First-principles data

RbGa3(SeO3)2F6 (space group P63mc) by DFT (r2SCAN) -> bulk modulus 40 GPa
WBe22 (space group #227) by DFT (r2SCAN) -> bulk modulus 137 GPa
Hf8C2O (space group #12) by DFT (r2SCAN) -> bulk modulus 154 GPa
TiTaB4 (space group #191) by DFT (r2SCAN) -> bulk modulus 288 GPa